First-principles data

[GAM] hexagonal Ti2Si [P-62m], (10-10)-oriented surface, slab thickness = 5.9 Å: average DOS within approximately ±0.2 eV of the Fermi level = 1.672 states/eV per atom
[vdW-DF-C09] VWAl [P3m1], (11-20) surface, 10.8 Å film: average DOS within approximately ±0.2 eV of the Fermi level = 0.848 states/eV per atom
[vdW-DF2] NiPt5, slab cut parallel to the (010) plane, around 12 angstroms thick, outermost platinum swapped out for iridium: average DOS within approximately ±0.2 eV of the Fermi level = 1.527 states/eV per atom
[LDA] WHfO4, slab cut parallel to the (100) plane, ~10 Å thick ({110} of the parent tetragonal lattice): average DOS within approximately ±0.2 eV of the Fermi level = 0.425 states/eV per atom
[HSE03] CoNi [Pnma], (001) surface, 9.9 Å film (remark: doubtful): average DOS within approximately ±0.2 eV of the Fermi level = 0.292 states/eV per atom, spin polarization near the Fermi level = -11.09 %
[HSEsol] tetragonal Y2Mg3 [P4/mmm]: average DOS within approximately ±0.2 eV of the Fermi level = 0.628 states/eV per atom
[MS1] orthorhombic AuPd [Pmma], (100)-oriented surface, slab thickness = 11.7 Å: average DOS within approximately ±0.2 eV of the Fermi level = 0.844 states/eV per atom
[r2SCAN] MgGeSb2 [P3m1]: average DOS within approximately ±0.2 eV of the Fermi level = 0.364 states/eV per atom, mean carrier speed at the Fermi energy = 3.222 10⁵ m/s
[r2SCAN+D3(BJ)] rhombohedral TiHf2Te6 [R-3], two-dimensional structure, 1L (remark: doubtful: the k-mesh, or the interpolation on it, may be too coarse): average DOS within approximately ±0.2 eV of the Fermi level = 0.374 states/eV per atom
[PBEsol] rhombohedral Al2GaNi4Y [R-3m]: average DOS within approximately ±0.2 eV of the Fermi level = 0.429 states/eV per atom
[r2SCAN+D3(BJ)-ATM] hexagonal InZr3 [P63/mmc], (0001)-oriented surface, slab thickness = 10.3 Å: average DOS within approximately ±0.2 eV of the Fermi level = 1.427 states/eV per atom
[r2SCAN] orthorhombic Nb2CN [Cmc21], (110)-oriented surface, slab thickness = 4.1 Å: average DOS within approximately ±0.2 eV of the Fermi level = 0.591 states/eV per atom
[HSE06] tetragonal Ag4YLa5 [P4/mmm], (110)-oriented surface, slab thickness = 5.3 Å (remark: doubtful): average DOS within approximately ±0.2 eV of the Fermi level = 1.087 states/eV per atom
[HSE06] tetragonal Ag5Au3 [I-4m2]: average DOS within approximately ±0.2 eV of the Fermi level = 0.205 states/eV per atom
[r2SCAN+rVV10] orthorhombic Ga6Mn5 [Immm], (010)-oriented surface, slab thickness = 9.2 Å: average DOS within approximately ±0.2 eV of the Fermi level = 0.520 states/eV per atom, spin polarization near the Fermi level = -40.80 %, max. atomic spin moment ms = 4.155 μB
[HISS+SOC] tetragonal WNbTa4 [P4/mmm], (110)-oriented surface, slab thickness = 9.2 Å (remark: doubtful): average DOS within approximately ±0.2 eV of the Fermi level = 0.725 states/eV per atom